DFT results

At the r²SCAN+U level, CuCdVO4 (Cmcm) shows a strength of the strongest infrared line of 1498 km/mol per formula unit, a strength per volume of all the infrared lines of 55.34 km/mol per Å³, a share of the strongest infrared line in the strength of all of 31 % and a highest vibration at Γ, without the longitudinal shift of 839 cm⁻¹.